HSE06 gives HfScZr6Sb4P4 in Cm (remark: doubtful: it includes the strain energy of another functional's geometry) an energy of mixing from HfZr3Sb2P2 and ScZr3Sb2P2 in the P3m1 structure of -3.049 meV/atom.

SevenNet-0 (machine-learned potential) gives Rb substituting for Ba in BaLa2O4 in Fd-3m (1 in 4) a substitution energy of 3.54 eV.